Formula & Case & Functional & Result \\
\hline
[TiF$_2$(OH)$_2$(H$_2$O)$_2$](aq) & distorted octahedral singlet complex & ωB97M-V/SMD//B3LYP-D4 with no outer waters & Wiberg bond index (WBI) between Ti and F 0.66; titanium–hydroxo Wiberg bond order (WBO) 1.03; WBI_min(Ti–OH2) 0.23; maximum Ti–OH₂ Wiberg bond index 0.24 \\
aqueous-phase [TiF(H$_2$O)$_5$]3+ & oct., spin mult. 1 & ωB97M-V/SMD//B3LYP-D4 with no outer waters & Wiberg bond index (WBI) between Ti and F 1.02; WBI_min(Ti–OH2) 0.45; maximum Ti–OH₂ Wiberg bond index 0.56 \\